{"formula": "Ca5Au2(001) slab", "sg": "#15", "case": "11.4 Å slab", "xc": "DFT (r2SCAN)", "surface energy [J/m2]": 0.67}